DFT results

According to LDA, the (110) facet of orthorhombic CoSn4 (space group #68) (t_film = 10.9 Å) (remark: doubtful: it includes the strain energy of another functional's geometry) has a γ_surf of 0.85 J m-2.
At the HSEsol+SOC level, the (101) facet of tetragonal BaZnTiSe4 (space group #125) (t_film = 9.6 Å) (remark: doubtful: it includes the strain energy of another functional's geometry) shows a γ_surf of 0.46 J m-2.
At the r²SCAN+rVV10 level, the (100) facet of tetragonal LaNi2Si2 (space group #129) (t_film = 6.1 Å) (remark: doubtful: it includes the strain energy of another functional's geometry) shows a γ_surf of 1.68 J m-2.
According to r²SCAN, the (001) facet of orthorhombic LaAgZn2 (space group #62) (t_film = 15.3 Å) has a γ_surf of 0.91 J m-2.
At the HSE06 level, the (010) facet of monoclinic PdAg4Sn (space group #12) (t_film = 8.5 Å) (remark: doubtful: it includes the strain energy of another functional's geometry) shows a γ_surf of 0.84 J m-2.
At the r²SCAN level, the (11-20) facet of hexagonal Co5Cu (space group #187) (t_film = 4.9 Å) shows a γ_surf of 2.37 J m-2.
According to r²SCAN, the (010) facet of monoclinic Ag2AuGaF6 (space group #12) (t_film = 12.8 Å) has a γ_surf of 0.34 J m-2.
According to PBEsol, the (101) facet of tetragonal IrCoGe4 (space group #123) (t_film = 6.6 Å) has a γ_surf of 0.92 J m-2.